Computed values

Crystal	Space group	Case	Theory	Remark	Result
hexagonal tin ditelluride (SnTe₂)	P6₃mc	-3% equibiaxial strain in (0001), other strain components zero	r2SCAN-L	doubtful	density of states within about 0.2 eV of the Fermi level 0.389 states/eV per atom
Ru2Ge	P63/mmc	-	DFT-PBEsol	-	density of states within about 0.2 eV of the Fermi level 1.349 states/eV per atom; spin polarisation near the Fermi level -33.82 %; largest spin moment on one atom 0.619 μB
monoclinic BiAlS₂	P2/c	-	DFT-r2SCAN	-	density of states within about 0.2 eV of the Fermi level 0.108 states/eV per atom
hexagonal SnTa₄C₂As	P6̄m2	biaxially strained by +1.6% in the (0001) plane	DFT-HSE06	-	density of states within about 0.2 eV of the Fermi level 0.258 states/eV per atom; energy relative to the unstrained cell 6.783 meV/atom; mean in-plane stress, positive in tension 4.848 GPa
cubic AlPd₃	Pm3̄m	-	optB88-vdW	-	density of states within about 0.2 eV of the Fermi level 0.792 states/eV per atom; mean Fermi velocity 3.511 10⁵ m/s
orthorhombic ZnAg₂BaSi	Imm2	-	rev-vdW-DF2	-	density of states within about 0.2 eV of the Fermi level 0.336 states/eV per atom
monoclinic Cd₂ZnCo₂La₄	Pm	biaxially strained by +1.5% in the (001) plane	WC	-	density of states within about 0.2 eV of the Fermi level 0.859 states/eV per atom
orthorhombic AlWO₄	Cmmm	biaxially strained by -0.75% in the (001) plane	optB88-vdW	-	density of states within about 0.2 eV of the Fermi level 0.193 states/eV per atom
trigonal NbWTaC₃	P3m1	-	DFT-HSE06	-	density of states within about 0.2 eV of the Fermi level 0.309 states/eV per atom
hexagonal Mn₂Ge	P6₃/mmc	-3% uniaxial deformation along [0001]	mBEEF	-	density of states within about 0.2 eV of the Fermi level 0.481 states/eV per atom; spin polarisation near the Fermi level -9.33 %; largest spin moment on one atom 3.307 μB
monoclinic ZrHf₂O	Cc	biaxially strained by +1% in the (001) plane	r2SCAN+D3(BJ)	-	density of states within about 0.2 eV of the Fermi level 0.305 states/eV per atom; energy relative to the unstrained cell 3.214 meV/atom; mean in-plane stress, positive in tension 2.907 GPa
tetragonal Ga₂ZnTi₅	I4/mmm	-	DFT-r2SCAN	-	density of states within about 0.2 eV of the Fermi level 0.880 states/eV per atom
Ru3Ge4	C2/m	-	DFT-r2SCAN	-	density of states within about 0.2 eV of the Fermi level 0.553 states/eV per atom
monoclinic Zn₄Ru₂Y₃	C2/m	biaxially strained by +2% in the (001) plane	DFT-PBEsol	-	density of states within about 0.2 eV of the Fermi level 0.577 states/eV per atom; energy relative to the unstrained cell 5.716 meV/atom; mean in-plane stress, positive in tension 2.475 GPa
tetragonal Zn₅Pd₄Rh	P4/mmm	+3% uniaxial deformation along [001]	DFT-r2SCAN	-	density of states within about 0.2 eV of the Fermi level 0.334 states/eV per atom; energy relative to the unstrained cell 4.911 meV/atom; uniaxial stress, positive in tension 2.492 GPa
La6InGe2	P-62m	-	r2SCAN+SOC	-	density of states within about 0.2 eV of the Fermi level 0.909 states/eV per atom
hexagonal TaRbBr₃	P6₃/mmc	-	WC	doubtful: a missing or small moment may come from starting with too little spin, or none	density of states within about 0.2 eV of the Fermi level 0.063 states/eV per atom
orthorhombic Ti₃HfC₂N₂	Pmmm	biaxially strained by -1% in the (001) plane	MS2	-	density of states within about 0.2 eV of the Fermi level 0.258 states/eV per atom
monoclinic K₂N₂Cl	C2/m	-	DFT (LDA)	-	density of states within about 0.2 eV of the Fermi level 0.481 states/eV per atom
monoclinic BiSnY₄S₂	P2/m	-	DFT-PBEsol	-	density of states within about 0.2 eV of the Fermi level 0.505 states/eV per atom; shear modulus (Hill average) 34.13 GPa; Young's modulus (Hill average) 88.67 GPa; Poisson's ratio (Hill average) 0.299; longitudinal speed of sound in a polycrystal 4.356 km/s; transverse speed of sound in a polycrystal 2.333 km/s
rhombohedral CrAgTe₂	R3̄m	-	DFT-r2SCAN	-	density of states within about 0.2 eV of the Fermi level 0.073 states/eV per atom; spin polarisation near the Fermi level 87.28 %; shear modulus (Hill average) 11.54 GPa; Young's modulus (Hill average) 31.99 GPa; elastic constant C11 64.19 GPa; elastic constant C12 22.44 GPa
tetragonal AgMgBa₆	I4/mmm	-	r2SCAN+SOC	-	density of states within about 0.2 eV of the Fermi level 1.204 states/eV per atom
rhombohedral Si₅CSn₄	R3m	at p = 3 GPa	DFT-r2SCAN	-	density of states within about 0.2 eV of the Fermi level 0.059 states/eV per atom
HfPt3Si4	Pm	on the lattice of HfNi3Si4	DFT-PBEsol	-	density of states within about 0.2 eV of the Fermi level 0.270 states/eV per atom
orthorhombic Al₂GaCo	Cmcm	-3% equibiaxial strain in (010), other strain components zero	DFT-HSE06	-	density of states within about 0.2 eV of the Fermi level 0.204 states/eV per atom; energy relative to the unstrained cell 21.40 meV/atom; mean in-plane stress, positive in tension -9.011 GPa
orthorhombic Al₆Ag₂NiMo	Amm2	-	HISS	-	density of states within about 0.2 eV of the Fermi level 0.159 states/eV per atom
monoclinic CuCsAs	C2/m	biaxially strained by -1.5% in the (100) plane	vdW-DF3-opt2	-	density of states within about 0.2 eV of the Fermi level 0.671 states/eV per atom
tetragonal yttrium nickel borocarbide (YNi₂B₂C)	I4/mmm	-	DFT-r2SCAN	-	density of states within about 0.2 eV of the Fermi level 0.483 states/eV per atom
trigonal Mo₂TiSe₆	P3m1	+5.4% [11̄00]/[112̄0] shear strain	DFT (LDA)	doubtful: the average over energy may be far from the value at the Fermi level itself, and can even change the other way	density of states within about 0.2 eV of the Fermi level 0.200 states/eV per atom
rhombohedral Y₅P₄Sb	R3̄m	biaxially strained by -3% in the (101̄0) plane	DFT-r2SCAN	-	density of states within about 0.2 eV of the Fermi level 0.142 states/eV per atom; energy relative to the unstrained cell 24.78 meV/atom; mean in-plane stress, positive in tension -5.513 GPa
tetragonal TiLa₂N₂Te₂	I4/mmm	-	DFT-PBEsol	-	density of states within about 0.2 eV of the Fermi level 0.068 states/eV per atom
orthorhombic Ni₃Ti₂	Cmcm	-	DFT-r2SCAN	-	density of states within about 0.2 eV of the Fermi level 0.660 states/eV per atom